Calculated properties

a free-standing (011) film of 8 cation layers cut from monoclinic (P21/c) HfO2, with 3 × (O replaced by 2 F) on each face per 37 Å² cell by r²SCAN on r²SCAN+rVV10 geometries (remark: not checked against measurements) → surface energy (mean of both faces, relative to the crystal and free HF and H2O at 0 K) -0.82 J/m2, energy relative to the bulk monoclinic (P21/c) phase and free HF and H2O at 0 K -239.8 meV per cation, energy change from the bare film (per O replaced by 2 F, taking up HF and giving off H2O, negative if favorable) -1.998 eV, magnitude of the difference between its faces' vacuum levels 0.00 eV